Computed values

Crystal & Space group & System & Method & Remark & Surface energy [J/m2] \\
\hline
Ga₆Sn & P4/nbm & (100) slab, slab thickness = 8.6 Å & WC & doubtful: it includes the strain energy of another functional's geometry & 0.67 \\
Ta₅Mo₃ & C2/m & (010) slab, slab thickness = 4.8 Å & HSE06 & doubtful: it includes the strain energy of another functional's geometry & 3.28 \\
In₂AsBi & I-42d & (110) slab, slab thickness = 4.6 Å & SevenNet-l3i5 (machine-learned potential) & - & 0.25 \\
CaZn & R-3m & (11-20) slab, slab thickness = 10.9 Å & r2SCAN & - & 0.81 \\
Ca₂Cu₂PAs & P-6m2 & (11-20) slab, slab thickness = 8.1 Å & PBEsol & - & 1.16 \\
CaLa₄Zn₅ & P4/mmm & (101) slab, slab thickness = 10.8 Å & r2SCAN+rVV10 & - & 1.22 \\
LiSrP & P6₃/mmc & (11-20) slab, slab thickness = 6.5 Å & HSE06 & - & 0.98 \\
Mg₅HfAu₆ & C2/m & (100) slab, slab thickness = 13.9 Å & HISS & doubtful: it includes the strain energy of another functional's geometry & 0.86 \\
Mn₂Fe & C2/c & (001) slab, slab thickness = 7.8 Å & r2SCAN & - & 2.92 \\
WCr8 & I4/mmm & (110) surface, 18.2 Å film & WC & doubtful: it includes the strain energy of another functional's geometry & 3.77 \\
BaIrCu & C2/m & (100) slab, slab thickness = 5.3 Å & r2SCAN & - & 0.62 \\
FeZn₂ & I4₁/amd & (001) slab, slab thickness = 21.8 Å & PBEsol & - & 1.99 \\
MnNi5Zn6 & Immm & (001) surface, 5.6 Å film & PBEsol & - & 1.84 \\
TaIrCo & P6₃/mmc & (10-10) slab, slab thickness = 14.6 Å & PET-OMat-S (machine-learned potential) & - & 2.40 \\
PtPb₂ & I4/mcm & (100) slab, slab thickness = 13.9 Å & LDA (VWN) & doubtful: it includes the strain energy of another functional's geometry & 0.61 \\
Pb₄AsI₅ & C2/m & (100) slab, slab thickness = 9.6 Å & LAK & doubtful: it includes the strain energy of another functional's geometry & 0.09 \\
MgNiO₃ & Pnma & (001) slab, slab thickness = 7.3 Å & HSE06 & doubtful: it includes the strain energy of another functional's geometry & 1.56 \\
W₃Mo₃Al₂ & R32 & (10-10) slab, slab thickness = 4.0 Å & EAM (force field) & - & 1.74 \\
LiTaCoAl & F-43m & (110) slab, slab thickness = 12.5 Å & LDA & doubtful: it includes the strain energy of another functional's geometry & 2.47 \\
MnIr₂Ni₆ & P-1 & (001) slab, slab thickness = 21.6 Å & r2SCAN & not the ground state & 2.47 \\
PtAg3 & C2/m & (010) surface, 8.5 Å film & EAM (force field) & - & 1.40 \\
TaMo₅ & P-3m1 & (11-20) slab, slab thickness = 8.9 Å & BEEF-vdW & doubtful: it includes the strain energy of another functional's geometry & 2.92 \\
AuZn4Ga & P4/mmm & (110) surface, 9.7 Å film & HSE06 & doubtful: it includes the strain energy of another functional's geometry & 0.45 \\
MnCo₃ & P-6m2 & (11-20) slab, slab thickness = 7.3 Å & PBEsol & doubtful & 3.10 \\
NbWMo₂ & F-43m & (110) slab, slab thickness = 9.0 Å & HSE06 & doubtful: it includes the strain energy of another functional's geometry & 3.22 \\
MgZrSe₂ & P6₃/mmc & (10-10) slab, slab thickness = 9.6 Å & SevenNet-l3i5+D3(BJ) (machine-learned potential) & - & 1.00 \\
WTiO4 & P21212 & (010) surface, 9.9 Å film & MACE-MPA-0 (machine-learned potential) & - & 0.96 \\
Ti2RuNiSb2 & I-42d & (110) surface, 6.3 Å film & r2SCAN+rVV10 & - & 1.96 \\
Sc₂Co₃Si & P6₃/mmc & (10-10) slab, slab thickness = 12.9 Å & MACE-MPA-0 (machine-learned potential) & - & 2.05 \\
Ti₂PBi & P6₃/mmc & (11-20) slab, slab thickness = 7.3 Å & vdW-DF2 & doubtful: it includes the strain energy of another functional's geometry & 1.09 \\
ZrPdSi & P-62m & (10-10) surface, 22.8 Å film & r2SCAN+SOC & doubtful: it includes the strain energy of another functional's geometry & 2.34 \\
Sr2Ir & Fm-3m & (110) surface, 12.6 Å film & PET-MAD-S 1.6 (machine-learned potential) & - & 0.66 \\